Computed values

Compound & Symmetry & Theory & m_h* (harmonic average over directions) [m_0] \\
\hline
BGa3P4 & R3m & mTASK & 0.241 \\